Simulation summary

## ScYN2, (110)-cut slab, roughly 10 Å in thickness, a {100} face of the cubic parent, outermost yttrium substituted with indium
revTPSS results
CBM depth below vacuum: 3.69 eV

## Ga3AsSb2(100) (space group Imm2, orthorhombic), 4.2 Å slab
GGA-PBEsol results
CBM depth below vacuum: 3.88 eV

## Ge2Si(100) (space group Imma, orthorhombic), H-terminated 7.9 Å slab
r²SCAN results
CBM depth below vacuum: 3.19 eV

## SnGe4SeTe4 (space group R3m), (11-20) surface, 6.3 Å film
GGA-PBEsol results
CBM depth below vacuum: 4.36 eV

## β-PbO (space group Pbcm, orthorhombic), two-dimensional crystal, 1L
rVV10 results
CBM depth below vacuum: 2.35 eV

## ZnBe3S2Se2(11-20) (space group R3m, rhombohedral), 5.4 Å slab
WC results
CBM depth below vacuum: 4.41 eV

## ZnSnAsSb (space group R3m), (11-20) surface, 4.3 Å film
PW91 results
CBM depth below vacuum: 4.14 eV

## 2H-CdI2 (space group P-3m1, trigonal), two-dimensional crystal, number of layers: 4
GGA-PBE results
CBM depth below vacuum: 3.91 eV

## CdSe, (10-10) film, about 15 Å thick
HSE results
CBM depth below vacuum: 4.26 eV

## ordered Ga0.5Al0.5P0.75As0.25(010) (space group Cm, monoclinic), 7.8 Å slab
WC results
CBM depth below vacuum: 3.80 eV

## α-MoCl3 (space group C2/m, monoclinic), two-dimensional crystal, number of layers: 2
HSE06@PBE results
CBM depth below vacuum: 4.27 eV

## galena (PbS) (space group Fm-3m, cubic), (001) slab, 15.0 Å slab
GGA-PBEsol results
CBM depth below vacuum: 3.63 eV
experiment: PbS (Fm-3m): electron affinity = 4.6 eV (300 K)